Calculated properties

Within r²SCAN+rVV10, 1L-PtSe₂/NiSi₂(111) is found to have an unrelaxed separation energy per unit area of 0.845 J/m², an interface distance d of 2.47 Å, a contact work function of 4.52 eV and a vacuum level with the sheet relative to that without it of 0.116 eV.
Within r²SCAN+rVV10, the SrHBr(001)/ZnSnSb₂(100) interface is found to have an interfacial work of separation of 0.112 J/m², a minimum atom–atom distance between film and substrate of 3.53 Å and an interface dipole (ID) of 0.0271 eV.
Within r²SCAN+rVV10 with HSE06 band edges, C2/c Cu6Sn5(100) on P42/nmc HfO2(100), fit 2 (remark: this method failed a lab check: a barrier's change between two metals on one substrate) is found to have a Schottky barrier Φn of 2.26 eV and a Schottky barrier Φp of 4.05 eV.
the RbTmS₂(101̄1)/SnO₂(100) heterointerface was studied in r²SCAN+rVV10 with HSE06 band edges (remark: 4f levels left out), where its Ev(RbTmS₂) - Ev(SnO₂) equals 2.31 eV and its Ec(RbTmS₂) - Ec(SnO₂) equals 2.64 eV.
the MgAu(110)/WSe₂(0001) interface was studied in r²SCAN+rVV10, where its minimum atom–atom distance between film and substrate equals 2.87 Å and its interface dipole (ID) equals -0.0159 eV.
Within r²SCAN+rVV10, Ti₆AlSi in No. 187 is found to have a r2SCAN+rVV10 work of adhesion Wad with Cu(111) of 3.34 J/m² and a Wad/W_coh with Cu(111) (r²SCAN+rVV10) of 0.898.
Within r²SCAN+rVV10, W(110) on NaCl(001) (rock salt structure) is found to have an interface spacing of 2.98 Å.
Within r²SCAN+rVV10, the Sn(110)/Ni₃Ge(110) interface, lattice match 3 is found to have an interfacial work of separation of 3.41 J/m², a minimum atom–atom distance between film and substrate of 2.53 Å and a contact potential across the interface of 0.107 eV.